| formula | symmetry | system | theory | E(compound) − E(competing-phase mixture) in DFT-LDA [meV per atom] |
|---|---|---|---|---|
| Y3Si2 | R-3 | compare: mixture | LDA against the same mixture relaxed again | 67 |
| FeSi-type OsSi | - | compare: mixture | LDA against the same mixture relaxed again | 15 |
| ZnIr2Os3Si4 | R-3m | compare: mixture | LDA against the same mixture relaxed again | 57 |
| NiTe3 | P-3m1 | compare: mixture | LDA against the same mixture relaxed again | 64 |
| W4TiC5 | P63/mmc | compare: mixture | LDA against the same mixture relaxed again | -5 |